Computed values

Compound & Symmetry & Method & Mean atomic volume [Å3/atom] \\
\hline
cubic AgFe$_{4}$Hf & F$\bar{4}$3m & DFT-r2SCAN & 14 \\
tetragonal Ru$_{3}$NbGe$_{2}$ & P4/mmm & DFT-r2SCAN & 14 \\
monoclinic TiCeF$_{7}$ & P2$_{1}$ & r2SCAN+U & 16 \\
Y8CuAs3Te4 & R-3m & r2SCAN+rVV10 & 27 \\
tetragonal Al$_{2}$Ir$_{2}$CoVTi$_{2}$ & P$\bar{4}$m2 & DFT-r2SCAN & 14 \\
tetragonal SnPdRhLaSb & P4/nmm & DFT-r2SCAN & 22 \\
orthorhombic AgBa$_{4}$Ge$_{3}$ & Pmm2 & DFT-r2SCAN & 34 \\
orthorhombic Pd$_{3}$Rh$_{2}$La & Cmmm & DFT-r2SCAN & 18 \\